Simulation summary

compound & symmetry & case & functional & result \\
\hline
NbMo2SSe5 & Cm & - & rVV10 & heat of formation -0.73 eV/atom \\
Fe2CoNi3 & Cmmm & (100) surface, 5.2 Å film & DFT-HSE06 & magnetic moment 1.75 μB per atom \\